Simulation summary

When the reaction Ru(tmm)(CO)3 → Ru(tmm)(CO)2* + CO* (Ru(tmm)(CO)3 = tricarbonyl(trimethylenemethane)ruthenium) at a full inhibitor layer of pinacolborane (bound by HBpin → HBpin*; 2.2 per nm²), less one molecule per cell, on bare (100) face of TiN (1.78 nm² cell, gas at 10 Pa) is calculated with transition-state theory on r2SCAN+rVV10 (remark: not checked against measurements; an unconfirmed saddle; its electronic state is in doubt; the inhibitors move aside, over an unknown barrier; with estimated vibrations), the kB T² d ln k/dT for the reaction from the adsorbed state at 250 °C is 0.55 eV, the log10(ν / s⁻¹) of the reaction out of the adsorbed state at 250 °C is 13.1, the log10 of the first-order rate constant for reaction of the adsorbed species, in s⁻¹, at 250 °C is 7.8, the log10 kr (reverse reaction, kr in s⁻¹) at 250 °C is 2.3 and the log10(forward TOF / s⁻¹) at 250 °C, without the back reaction is 3.9. When the reaction C12H28NSi* → CH2* + C11H26NSi* at a full inhibitor layer of (dimethylamino)dimethyl(octyl)silane (bound by SiMe2(nOct)(NMe2) → SiC12H28N* + ½ H2; 1.9 per nm²) on bare Ru(0001) (1.57 nm² cell) is calculated with optB88-vdW//r2SCAN+rVV10 (remark: r2SCAN+rVV10 missed its lab check on layers' densities and losses; some of the layer's molecules broke further as it was packed; the reference surface relaxed to a lower form), the energy barrier is 0.36 eV. We ran optB88-vdW//r2SCAN+rVV10 on the reaction Y(MeCp)3 → C18H20Y* + H* (by C-H scission; Y(MeCp)3 = tris(methylcyclopentadienyl)yttrium) at a full inhibitor layer of aniline (bound by aniline → C6H6N* + ½ H2; 2.7 per nm²), less one molecule per cell, on clean W(110) surface (1.48 nm² cell) (remark: not checked against measurements; an unconfirmed saddle) and found that its transition-state energy referenced to the reactants at infinite separation is -0.91 eV, its transition-state energy relative to the adsorbed state is 0.49 eV and its shift of the transition-state energy by the inhibitor, inhibited less uninhibited surface, each at its best site is 2.06 eV. We ran transition-state theory on optB88-vdW//r2SCAN+rVV10 on bis(ethylcyclopentadienyl)ruthenium adsorbed on a full inhibitor layer of 1-hexene (bound by BuCHCH2 → C6H11* + ½ H2; 2.7 per nm²), less one molecule per cell, on clean Cu(111) surface (1.48 nm² cell) (remark: not checked against measurements; the inhibitors move aside, over an unknown barrier; with estimated vibrations) and found that its Arrhenius Ea for molecular desorption at 250 °C is 1.30 eV, its base-10 logarithm of the rate constant for desorption of the intact molecule in s⁻¹ at 150 °C is 2.7, its base-10 logarithm of the rate constant for desorption of the intact molecule in s⁻¹ at 250 °C is 5.7 and its base-10 logarithm of the rate constant for desorption of the intact molecule in s⁻¹ at 350 °C is 7.7. We ran transition-state theory on HSE06-D3(BJ)//r2SCAN+rVV10 on ZrCl4 adsorbed on a full inhibitor layer of (dimethylamino)trimethylsilane (bound by SiMe3(NMe2) + H* → SiC3H9* + C2H7N; 2.5 per nm²) on amorphous HfO2 surface bearing 6.7 OH groups per nm² (1.19 nm² cell, gas at 10 Pa) (remark: not checked against measurements; one patch of a glass that a learned potential made; with estimated vibrations) and found that its log10 of the equilibrium fractional coverage by the intact molecule at 250 °C, ignoring reactions is -0.8. When HfCl4 adsorbed on a full inhibitor layer of benzoic acid (bound by PhCOOH + OH* → C7H5O2* + H2O; 3.4 per nm²) on amorphous SiO2 surface bearing 4.1 OH groups per nm² (1.45 nm² cell) is calculated with optB88-vdW//r2SCAN+rVV10 (remark: not checked against measurements; one patch of a glass that a learned potential made; the slab has a lower form), the adsorption energy for molecular (undissociated) adsorption, negative if favorable is -1.05 eV.